Formula	Space group	Theory	Result
monoclinic CaAuScTe₃	P2₁/m, #11	r2SCAN+rVV10	hole mass (along b) 0.096 m_e; hole mass (normal to the bc plane) 0.81 m_e; hole mass (along c) 1.6 m_e
monoclinic Rb₂UCl₅F	Cm, #8	r2SCAN+U	hole mass (along b) 15 m_e; hole mass (at 5° from the normal to the bc plane) 42 m_e
rhombohedral Ra₄CoRe₂O₁₂	R-3m, #166	r2SCAN+U	hole mass (in the ab plane) 2.2 m_e
monoclinic Rb₃K₂AgBr₆	C2/m, #12	r2SCAN+rVV10	hole mass (along [10−1]) 6.1 m_e; hole mass (along [101]) 20 m_e
triclinic SrFe₄O₈	P-1, #2	r2SCAN+U	hole mass (along a) 0.86 m_e; hole mass (at 19° from the normal to the ac plane) 16 m_e; hole mass (at 15° from [1−1−1]) 27 m_e
MgCoIO6	P312	r²SCAN	hole mass (in the ab plane) 5.6 m_e; hole mass (along c) 3.2 m_e
trigonal Ba₃Si₆O₉N₄	P3, #143	r²SCAN	hole mass (in the ab plane) 5.1 m_e; hole mass (along c) 15 m_e
monoclinic C₆H₈AgBrN₂	P2₁/c, #14	r2SCAN+rVV10	hole mass (along b) 4.0 m_e; hole mass (at 13° from the normal to the ab plane) 11 m_e; hole mass (at 13° from a) 19 m_e
LiAgZnF6	P42nm	r²SCAN	hole mass (in the ab plane) 9.2 m_e; hole mass (along c) 17 m_e
orthorhombic Ho₃GaO₆	Cmc2₁, #36	r²SCAN	hole mass (along c) 0.81 m_e; hole mass (along b) 9.1 m_e; hole mass (along a) 13 m_e
rhombohedral Tm₆SeO₁₂	R-3, #148	r²SCAN	hole mass (in the ab plane) 2.9 m_e; hole mass (along c) 8.3 m_e
CuTaF6	R-3	r²SCAN	hole mass (in the ab plane) 7.0 m_e; hole mass (along c) 6.0 m_e
PrMoO4	C2/c	r2SCAN+U	hole mass (at 19° from a) 9.7 m_e; hole mass (along b) 16 m_e; hole mass (at 19° from the normal to the ab plane) 20 m_e
orthorhombic SrPrCuSe₃	Pnma, #62	r2SCAN+rVV10	hole mass (along b) 0.79 m_e; hole mass (along a) 1.4 m_e; hole mass (along c) 2.0 m_e
monoclinic Rh(Se₂O₅)(SeO₄)	Cc, #9	r²SCAN	hole mass (at 9° from the normal to the bc plane) 2.1 m_e; hole mass (at 9° from c) 3.2 m_e; hole mass (along b) 15 m_e
orthorhombic FrLi₂P	Pmmn, #59	r2SCAN+rVV10	hole mass (along a) 0.33 m_e; hole mass (along b) 0.89 m_e
Ba2SrSc2O6	I4/mmm	r²SCAN	hole mass (in the ab plane) 0.94 m_e
LiAcMn2H8	R-3	r²SCAN	hole mass (in the ab plane) 2.6 m_e; hole mass (along c) 13 m_e
monoclinic Ca₃MoO₆	P2₁/c, #14	r²SCAN	hole mass (at 6° from the normal to the ab plane) 3.0 m_e; hole mass (along b) 8.5 m_e; hole mass (at 6° from a) 12 m_e
monoclinic CaPb₂As₂O₆	C2/m, #12	r²SCAN	hole mass (at 4° from the normal to the ab plane) 0.38 m_e; hole mass (at 4° from a) 2.6 m_e; hole mass (along b) 3.8 m_e
rhombohedral K₈H₃Cl₄F	R-3m, #166	r2SCAN+rVV10	hole mass (in the ab plane) 17 m_e
Ca2SiO3Cl2	I4/m	r²SCAN	hole mass (in the ab plane) 6.4 m_e; hole mass (along c) 6.7 m_e
Ba5SrO6	C2/m	r²SCAN	hole mass (at 35° from c) 0.49 m_e; hole mass (at 35° from the normal to the bc plane) 3.6 m_e; hole mass (along b) 4.0 m_e
monoclinic LaMoBO₆	P2₁/c, #14	r²SCAN	hole mass (along b) 1.9 m_e; hole mass (at 2° from a) 12 m_e
monoclinic LaPuH₅	Cc, #9	r²SCAN	hole mass (at 14° from a) 3.2 m_e; hole mass (along b) 3.9 m_e; hole mass (at 14° from the normal to the ab plane) 9.6 m_e
monoclinic KVPS₅	C2/m, #12	r2SCAN+rVV10	hole mass (along b) 1.0 m_e; hole mass (at 20° from the normal to the ab plane) 6.2 m_e; hole mass (at 20° from a) 17 m_e
monoclinic LaSnF₇	P2₁/c, #14	r²SCAN	hole mass (along b) 7.0 m_e
tetragonal Fr₄RhO₅	I4, #79	r²SCAN	hole mass (in the ab plane) 19 m_e; hole mass (along c) 43 m_e
trigonal Ba₂PdCrO₆	P-3m1, #164	r²SCAN	hole mass (in the ab plane) 6.3 m_e; hole mass (along c) 4.4 m_e
Ba5Si8O21	C2/c	r²SCAN	hole mass (along b) 39 m_e
monoclinic C₇H₇N₃O	P2₁/c, #14	r2SCAN+rVV10	hole mass (at 23° from the normal to the bc plane) 2.8 m_e; hole mass (at 14° from [10−1]) 3.5 m_e; hole mass (along b) 15 m_e
C15H22N2	P21	r2SCAN+rVV10	hole mass (along b) 10 m_e; hole mass (along c) 11 m_e